bare Cu(100) slab, reaction HfCl4 → HfCl3* + Cl* at a full inhibitor layer of butanethiol (bound by BuSH → C4H9S* + ½ H2; 5.9 per nm²), 1.01 nm² periodic slab model by r2SCAN+rVV10 (remark: an inhibitor lifts off the surface, over an unknown barrier; includes a rearrangement of the surface; the inhibitors move aside, over an unknown barrier) -> Bader charge of the reacting Cu atom at the transition state 0.17 e, Bader charge of the reacting Hf atom at the transition state 2.33 e, Bader charge of the reacting Cl atom at the transition state -0.62 e